Simulation summary

According to PBE+D3, a (10-10)-oriented surface of 4H-SiC in P6<sub>3</sub>mc, hexagonal (8.0 Å film, hydrogen-capped) (remark: doubtful: it includes the strain energy of another functional's geometry) has an excess energy per unit surface area vs. the bulk and free H<sub>2</sub> molecules of 0.050 J m-2.
At the PET-OMat-S (machine-learned potential) level, a (11-20)-oriented surface of ordered Sn<sub>0.5</sub>Ge<sub>0.5</sub> in P6<sub>3</sub>mc, hexagonal (6.5 Å film, hydrogen-capped) shows an excess energy per unit surface area vs. the bulk and free H<sub>2</sub> molecules of 0.338 J m-2.
At the DFT (PBEsol) level, a (110)-oriented surface of zinc-blende Si<sub>0.5</sub>Ge<sub>0.5</sub> (15.7 Å film, hydrogen-capped) shows an excess energy per unit surface area vs. the bulk and free H<sub>2</sub> molecules of 0.245 J m-2.
According to r2SCAN meta-GGA, a (11-20)-oriented surface of Si-XII (11.7 Å film, hydrogen-capped) has an excess energy per unit surface area vs. the bulk and free H<sub>2</sub> molecules of 0.063 J m-2.
At the r2SCAN meta-GGA level, the (11-20) surface of Ge3Sn in P3m1 (8.3 Å film, hydrogen-capped) shows an excess energy per unit surface area vs. the bulk and free H<sub>2</sub> molecules of 0.314 J m-2.
At the DFT (PBE) level, the (010) surface of SnSi2 in Imm2 (6.2 Å film, hydrogen-capped) shows an excess energy per unit surface area vs. the bulk and free H<sub>2</sub> molecules of 0.287 J m-2.
At the r2SCAN meta-GGA level, the (001) surface of diamond-cubic Ge in Fd-3m (8.5 Å film, hydrogen-capped) shows an excess energy per unit surface area vs. the bulk and free H<sub>2</sub> molecules of 0.630 J m-2.
At the DFT (PBEsol) level, a (010)-oriented surface of SnGe<sub>4</sub>Si in Imm2, orthorhombic (4.1 Å film, hydrogen-capped) shows an excess energy per unit surface area vs. the bulk and free H<sub>2</sub> molecules of 0.329 J m-2.